Computed values

Formula	Case	Method	Remark	Result
Al2O3(0001) (α phase, clean surface)	surface Al atom (bonded to 3 O, and to C of the adsorbate; 0.5 Å above the adsorbate-free surface's top heavy atom) beside reacted ZnEt2 (split into C2H5Zn (on O) and C2H5 (on Al)), coverage 0.73 per nm²	PBEsol ΔSCF on r2SCAN+rVV10 geometries	its lab check passed, but had no case like this; other products may be lower	XPS chemical shift of Al 2p3/2 from the substrate component -1.26 eV
reaction Mo(Cp)* → Mo* + (Cp)* on Mo(110)	-	RPBE//rev-vdW-DF2	-	forward activation barrier from the adsorbed reactant 0.11 eV
clean anatase TiO2(101) with adsorbed NF3	coverage 0.86 per nm², reacted: split into NO (with O from the surface, unbound) and 3 × F (on Ti), 3 F-N bonds opened	r2SCAN+rVV10	not checked against measurements; other products may be lower	reactive adsorption energy relative to the gas-phase molecule (negative = exothermic) -4.71 eV
cubic diamond (carbon)	Au_i	r2SCAN with HSE06 band edges	a lower state may be missing; not converged with the cell's size; the guest may have taken a host atom's site	ZPL position for hole capture by a center of charge -1 3.35 eV; lattice relaxation energy for hole capture by the -1 charge state 0.16 eV; mean phonon energy of the q → q + 1 hole-capture transition with q = -1 103 meV; lower-bound Huang-Rhys factor for capture of a hole by the defect with charge -1 1.6; classical energy barrier for hole capture by multiphonon emission at charge -1 15.53 eV; emission FWHM at 300 K for hole capture in charge state -1 0.31 eV